formula, symmetry, case, functional, remark, result
reaction CH3CH2I* → CH3CHI* + H* on Ru(0001) precovered with 1.3 DMPD per nm², -, "1.59 nm² cell, dmpd: 2,4-dimethylpentadienyl", harmonic transition-state theory on r2SCAN+rVV10//rev-vdW-DF2, "the same calculation in rev-vdW-DF2 missed its lab check on clean surfaces' barriers; any barrier to entering the layer is left out; only an estimate, as no saddle converged; further bonds break past the saddle", log10 of the unblocked reaction probability per gas-surface encounter at 300 °C (no blocking by the layer) 0.0
tetragonal (P42/nmc) ZrO2 with Sn on 6.25% of the cation sites, -, "clamped to the polar phase's (111) plane at 0% biaxial strain, in its own lowest orientation, one quasi-random Zr30Sn2O64 cell", r2SCAN+rVV10, -, effective coordination number of tin 5.4; mean bond distance of Sn to its bonded neighbours 2.059 angstrom; effective coordination number of zirconium 6.5; mean bond distance of Zr to its bonded neighbours 2.150 angstrom; effective coordination number of oxygen 3.2; mean bond distance of O to its bonded neighbours 2.145 angstrom
amorphous oxide of In and Zn in the atomic ratio 1:3, -, "O atom (bonded to 1 In and 3 Zn; 3.92 Å from the defect) at an O vacancy holding one H (charge -1; as H on metal; the missing O was bonded to 1 In and 3 Zn; nearest metals Zn at 1.3 Å, In at 2.0 Å, Zn at 2.1 Å, Zn at 2.3 Å and Zn at 3.1 Å)", LAK on r2SCAN geometries, "such values missed their lab check; a learned potential made the glass; it may ionize in a larger cell; metals trap two of the electrons, and in HSE06 such forms are almost never as stable as charge +1", ¹⁷O quadrupolar coupling constant C_Q -2.17 MHz
gas-phase reaction HfCpCl3 + B(OH)(OSiH3)2 → Hf(OB(OSiH3)2)Cl3 + CpH, -, second reactant: a molecular model of boron's hydroxyl; surface modeled: silica, r2SCAN-D4//ωB97X-D3(BJ), "not checked against measurements; another of the model's groups binds in the highest saddle, which may lie too low; part of the path wasn't followed, so the barrier may be higher", "ΔH‡ (298 K, singlet path, vs. separated reactants) 47.7 kJ/mol"
an O vacancy with added S near the interface of amorphous HfO2 on amorphous InGaZnO4, -, 5.7 Å into the amorphous HfO2 from interface 1, HSE06, one site in one model; the passivant doesn't stay bonded at the defect; its depth differs with its charge; this method missed its lab check, "Fermi-contact term A_iso for S-33, atom of highest spin density, q = +3 12.7 MHz"
amorphous indium gallium zinc oxide with an atomic ratio of In:Ga:Zn = 3:1:1, -, "O atom (bonded to 1 In and 2 Ga; 3.77 Å from the defect) at interstitial H (charge -1; as a hydroxyl; nearest metals Ga at 2.5 Å, In at 2.6 Å, In at 2.7 Å, Zn at 2.8 Å and In at 2.8 Å)", r2SCAN, "not checked against measurements; a learned potential made the glass; it may ionize in a larger cell; metals trap two of the electrons, and in HSE06 such forms are almost never as stable as charge +1; without the cell's charged background, about 0.2 eV higher per unit of positive charge; with the core hole its sign may differ", "initial-state chemical shift of the O 1s binding energy from its mean in the defect-free film -0.24 eV; ΔEB(O 1s, initial state) with respect to the same site in the defect-free cell 0.10 eV"
Sn at the coincidence interface of Ru(0001) with Si-terminated 3C-SiC(111), -, "one solute atom per 0.76 nm², matched at 4:3 surface cells, rotated by 30°, SiC strained by 1.4% and 1.4%", r2SCAN, "not checked against measurements; an idealized interface, with no sites tried inside the SiC", segregation energy at the preferred site with respect to the substitutional position in bulk Ru (negative = exothermic) -0.81 eV
amorphous oxide of In and Ga in the atomic ratio 1:5, -, "Ga atom (bonded to 4 O at 1.83 to 1.95 Å), quenched structure 7, no defects", LAK on r2SCAN geometries, such values missed their lab check; a learned potential made the glass, ⁷¹Ga quadrupole coupling constant (C_Q) 26.0 MHz
"Si(110), with one H on each top Si atom", -, "ordered monolayer of the alkyne C6H10 (Si-H* + R-C≡CH → Si-CH=CHR*, R = butyl), 4.79 molecules per nm², 2 per cell", rev-vdW-DF2, not checked against measurements, "average reaction energy per adsorbate (uncoated surface and gas as reference, negative = favourable) -2.25 eV; SAM formation energy per area vs the unfunctionalized surface and gas-phase precursor (favorable when negative) -10.8 eV/nm²"
the reaction CO* → C* + O* on Mo(110) precovered with 8.9 Cl per nm², -, 1.12 nm² cell, harmonic transition-state theory on optB88-vdW//rev-vdW-DF2, "the same calculation in rev-vdW-DF2 missed its lab check on clean surfaces' barriers; the surface itself rearranges; the layer rearranges into a higher form than its reference, and a lower one may exist; the barrier may be too high, as the path starts above the reactants' lowest state", "log₁₀(k_−1/s⁻¹), reverse step, per site with θ = 1 for each reacting adsorbate, T = 300 °C -11.8"
SiO2-on-GaN heterostructure with (1-100) substrate orientation, -, O atom (bonded to 2 Si at 1.62 Å with an angle of 142°; 4.8 Å from the defect's centre; 4.1 Å into the amorphous SiO2 from the interface) at an O vacancy (charge 0; 5.5 Å into the amorphous SiO2 from the interface) in a stack, r2SCAN ΔSCF on HSE06 geometries, atoms' shifts narrowly missed their lab check; one small model of the interface, core-level shift (CLS) of O 1s from its mean binding energy inside the pristine (defect-free) amorphous SiO2 -0.03 eV
Ta2N, P-31m, Ca on Ta's site, PBEsol on r2SCAN geometries, not checked against measurements, "defect formation energy of dissolved Ca, chemical potentials fixed by bulk Ca and bulk Ta 1.47 eV"
"vacancy-compensated Sc-doped Pca2₁ ZrO2, Sc on 12.5% of cation sites and vacancies on 3.12% of O sites", -, "(001) film, -2% epitaxial strain, one Zr28Sc4O62 SQS supercell", r2SCAN, not checked against measurements; the polar phase is strongly distorted, ε∞ (mean) 4.94
amorphous oxide of In and Zn in the atomic ratio 5:1, -, "O atom (bonded to 4 In; 3.56 Å from the defect) at an O vacancy holding one H (charge +1; as H on metal; the missing O was bonded to 3 In and 1 Zn; nearest metals In at 1.8 Å, In at 2.0 Å, Zn at 2.2 Å, In at 2.4 Å and In at 3.4 Å)", r2SCAN, "not checked against measurements; a learned potential made the glass; includes a lasting rearrangement of the glass; without the cell's charged background, about 0.2 eV higher per unit of positive charge; with the core hole its sign may differ", "initial-state chemical shift of the O 1s binding energy from its mean in the defect-free film 0.49 eV; ΔEB(O 1s, initial state) with respect to the same site in the defect-free cell -0.01 eV"
hydroxylated α-cristobalite SiO2(101) with 4.9 single silanols per nm², -, "reaction O-Mn(C5H5)* + H2O + H2O → O-Mn(OH)* + CpH + H2O (co-reactant's ligand exchange; following O-H* + MnCp2 → O-Mn(C5H5)* + CpH; the grafted Mn is bonded to one O and one OH of the surface), surface cell area 1.63 nm²", r2SCAN+rVV10, not checked against measurements; the reference surface isn't in its lowest form; the reference surface relaxed to a lower form, coadsorption energy of the two molecules prior to reaction (negative when bound) -1.78 eV
YAG (Y3Al5O12), Ia-3d, C on Y's site, r2SCAN, this charge state isn't settled, "r_min(C–O), charge state q = -4 1.46 angstrom; off-center displacement of C (charge state -4) 2.58 angstrom"